Computed values

compound  symmetry  system  theory  remark  result
bare Ir(111)  -  band of the rock of CH3 bonded to C (the 3rd highest in wavenumber of 3 such; 4 modes per cell) at the reacting site before the step ZnEt* → Zn* + Et* (earlier: ZnEt2 dissociates at its bond to Et), 1.0 nm² cell  r2SCAN+rVV10  such values missed their lab check in r2SCAN+rVV10; noisy force constants  harmonic wavenumber (intensity-weighted mean) 940 cm-1; harmonic wavenumber with D in place of H 696 cm-1
quartz-type GeO₂  -  Hᵢ–V_Ge pair, charge 0, C1 symmetry, local vibrational mode: the highest of 4, mainly a stretch of O-H  HSE06 at r2SCAN's lattice  -  harmonic wavenumber 3733 cm-1
α-quartz SiO₂(0001) with 9.7 geminal SiOH/nm²  -  band of the O-H stretch of hydrogen-bonded OH bonded to Hf and Si (one mode per cell) at the reacting site after the step O-H* + HfCl4 → O-HfCl3* + HCl, 1.4 nm² cell  r2SCAN+rVV10  such values missed their lab check in r2SCAN+rVV10; the product may have lower forms  harmonic wavenumber 3271 cm-1; harmonic wavenumber with D in place of H 2386 cm-1
Ru(0001) with no preadsorbed species  -  band of the in-plane vibration of H bonded to three Ru (2 modes per cell) at the reacting site after the step Pt(MeCp)Me3 → C9H15Pt* + H* (Pt(MeCp)Me3 dissociates at a C-H bond of the ring's methyl), 1.0 nm² cell  rev-vdW-DF2  such values missed their lab check in r2SCAN+rVV10; the product may have lower forms  harmonic wavenumber (intensity-weighted mean) 691 cm-1
GaN  -  Mg_Ga–Li_Ga pair, charge -1, C1 but nearly Cs symmetry, local vibrational mode: the highest of 5, mostly of atoms other than the defect's Li, in a phonon gap  r²SCAN  its lab check passed, but had no case like this; a nearby empty level may soften the modes too much  harmonic wavenumber 483 cm-1; harmonic wavenumber (⁶Li in place of ⁷Li at the defect's Li) 486 cm-1
(0001) face of beta-Si₃N₄ carrying 6.0 NH₂ sites and 6.0 NH sites per nm²  -  band of the scissor of NH2 bonded to Hf (mixed with the scissor of NH2 bonded to Hf and Si; 2 modes per cell) at the reacting site after the step N-H* + N-Hf(NH2)3* → (N)2Hf(NH2)2* + NH3 (earlier: HfCl4 binds at N-H and loses Cl as HCl, then NH3 replaces the grafted group's Cl with NH2, releasing HCl (three times)), 1.5 nm² cell  rev-vdW-DF2  such values missed their lab check in r2SCAN+rVV10; the product may have lower forms  harmonic wavenumber (intensity-weighted mean) 1495 cm-1
bare Si(001)-2×1  -  band of the symmetric Ge-H stretch of GeH2 bonded to two Ge (one mode per cell) at the reacting site after the step Ge2H6(g) → Ge2H5* + H* (at neighbouring atoms of two dimers in one row (bare Si and bare Ge)), 2.4 nm² cell  rev-vdW-DF2  the product may have lower forms  harmonic wavenumber 2033 cm-1
GaAs  -  V_Ga–B_Ga pair, charge -1, Cs symmetry, local vibrational mode: the 2nd highest of 3  RPBE at r2SCAN's lattice  -  harmonic wavenumber (64-site cell, one k-point) 503 cm-1
AlN(0001) slab with its topmost Al atoms present as 75% Al–OH and 25% Al–H₂O  -  band of the Al-O stretch of OH bonded to Al (mixed with the motion of the slab's own bonds; the lower in wavenumber of 2 such; 8 modes per cell), 1.0 nm² cell  rev-vdW-DF2  the slab has an unscreened polarization field  harmonic wavenumber (intensity-weighted mean) 681 cm-1
2H-WS2  P63/mmc  C on S's site next to C on S's site, 2H polytype, at the measured lattice, charge 0, D3h symmetry, local vibrational mode: the highest of 5, shared by the defect's C and C, 2-fold degenerate  GGA-PBEsol  -  harmonic wavenumber 712 cm-1
(0001)-oriented hexagonal La₂O₃ with a hydroxylated surface (OH coverage: 10.0 nm⁻²)  -  band of the bend of OH bonded to three La (the 2nd highest in wavenumber of 3 such; one mode per cell) at the reacting site before the step O-HfCl3* + H2O → O-HfCl2(OH)* + HCl (earlier: HfCl4 binds at O-H and loses Cl as HCl), 1.2 nm² cell  GGA-PBEsol  such values missed their lab check in r2SCAN+rVV10; one of several forms of this termination; less sure, as it couples to atoms that were held  harmonic wavenumber 628 cm-1
a-InGaZnO₄ (6.9 OH/nm²)  -  band of the In-O stretch of OH bonded to Ga and In (mixed with the skeletal bend at OH bonded to Ga and In; skeletal bend at Mo bonded to Cl and four O; one mode per cell) at the reacting site before the step O-MoO2Cl* + H2O → O-MoO2(OH)* + HCl (earlier: MoO2Cl2 binds at O-H and loses Cl as HCl), 1.2 nm² cell  r2SCAN+rVV10  such values missed their lab check in r2SCAN+rVV10; one small patch, and a learned potential made the glass; less sure, as it couples to atoms that were held  harmonic wavenumber 407 cm-1; harmonic wavenumber with D in place of H 402 cm-1
hydroxylated monoclinic HfO2(-111), with 2.3 terminal OH and 2.3 bridging OH per nm²  -  band of the antisymmetric S-O stretch of O bonded to Hf and S (one mode per cell) at the reacting site after the step OH* + MeSO3H → O3SMe* + H2O, 1.3 nm² cell  GGA-PBEsol  such values missed their lab check in r2SCAN+rVV10; the product may have lower forms  harmonic wavenumber 1088 cm-1
3C-SiC  -  Hᵢ–C_Si pair, 3C polytype, charge 0, C3v symmetry, local vibrational mode: the highest of 5, mainly a stretch of C-H  HSE06 at r2SCAN's lattice  rough, as the stretch pulls hard on its neighbours  harmonic wavenumber 2942 cm-1
cubic diamond (C)  -  Cᵢ–Sn_C pair, charge -1, Cs symmetry, local vibrational mode: the 3rd highest of 5 found about its light atoms, mostly of atoms other than the defect's C  PBEsol at r2SCAN's lattice  the defect has a further local mode, which wasn't calculated  harmonic wavenumber 1491 cm-1
hydroxylated MgO(111) at a bridging-OH coverage of 13.1 per nm²  -  band of the bend of OH bonded to three Mg (the highest in wavenumber of 4 such; one mode per cell) at the reacting site after the step O-H* + Hf(NMe2)4 → O-Hf(NMe2)3* + HNMe2, 0.9 nm² cell  r2SCAN+rVV10  such values missed their lab check in r2SCAN+rVV10; the product may have lower forms  harmonic wavenumber 888 cm-1; harmonic wavenumber with D in place of H 652 cm-1
surface-hydroxylated α-Al₂O₃(0001) with bridge-bonded OH at an areal density of 15.3 nm⁻²  -  band of the bend of OH bonded to two Al (mixed with the Al-O stretch of OH bonded to two Al; the 3rd highest in wavenumber of 3 such; one mode per cell) at the reacting site after the step Ru(chd)(CO)3 → Ru(chd)(CO)2* + CO (chd = 1,3-cyclohexadiene), 1.4 nm² cell  r2SCAN+rVV10  such values missed their lab check in r2SCAN+rVV10; the product may have lower forms; less sure, as it couples to atoms that were held  harmonic wavenumber 662 cm-1
bromellite (BeO)  -  Hᵢ–Hᵢ pair, charge 0, C3v symmetry, local vibrational mode: the highest of 3, mainly a stretch of H-H  RPBE at r2SCAN's lattice  -  harmonic wavenumber 4694 cm-1
wurtzite ZnO  P63mc  Ag on Zn's site next to Al on Zn's site, charge +1, C1 symmetry, local vibrational mode: the 2nd highest of 8, mainly a stretch of O-Al  HSE06 at r2SCAN's lattice  its lab check passed, but had no case like this  harmonic wavenumber 701 cm-1
cubic Y2O3  Ia-3  Al on Y's site next to N on O's site, charge +3, C1 symmetry, local vibrational mode: the 2nd highest of 6  PBEsol at r2SCAN's lattice  its lab check passed, but had no case like this  harmonic wavenumber 733 cm-1
Mo(110) with no preadsorbed species  -  band of the torsion of CH3 bonded to three Mo (one mode per cell) at the reacting site after the step Pt(MeCp)Me3 → Pt(MeCp)Me2* + Me*, 1.1 nm² cell  r2SCAN+rVV10  such values missed their lab check in r2SCAN+rVV10; other bonds also changed, which the equation doesn't show; the product may have lower forms  harmonic wavenumber 405 cm-1; harmonic wavenumber with D in place of H 291 cm-1
W(110) with O occupying threefold hollows at half-monolayer coverage, (2×1)  -  band of the antisymmetric W-O stretch of O bonded to Si and three W (the lower in wavenumber of 2 such; one mode per cell) at the reacting site after the step SiMe3(NMe2) → SiMe3* + NMe2*, 1.1 nm² cell  rev-vdW-DF2  such values missed their lab check in r2SCAN+rVV10; the product may have lower forms  harmonic wavenumber 342 cm-1
monoclinic ZrO2  P21/c  C on O's site next to La on Zr's site, charge -1, at a 4-fold site of O, C1 symmetry, local vibrational mode: the only one, an asymmetric Zr-C-Zr stretch  PBEsol at r2SCAN's lattice  its lab check passed, but had no case like this  harmonic wavenumber 849 cm-1
HfZrO4  Pc  N on O's site next to Si on Hf's site, polar orthorhombic phase, Hf and Zr in alternate (001) planes, charge +3, at a 3-fold site of O, C1 symmetry, local vibrational mode: the highest of 2  r²SCAN  its lab check passed, but had no case like this  harmonic wavenumber 964 cm-1; harmonic wavenumber (¹⁵N in place of ¹⁴N at the defect's N) 944 cm-1; harmonic wavenumber (³⁰Si in place of ²⁸Si at the defect's Si) 962 cm-1